Calculated properties

When phosphorus substituted on a Si site at the CSL interface between C54-type TiSi2(001) and Ta-terminated WC-type TaN(0001) (one solute atom per 1.38 nm², matched at 7:19 surface cells, rotated by 4.2°, TaN strained by -1.2% and -1.8%, with a the shortest axis and c the longest) is calculated with r2SCAN meta-GGA (remark: not checked against measurements; an idealized interface, with no sites tried inside the TaN; the host has moments that may be an artifact; the conductor would break within itself first), the fracture-surface segregation energy of a substitutional solute relative to bulk TiSi2, solute on the TiSi2 side (negative if bound) is -0.57 eV.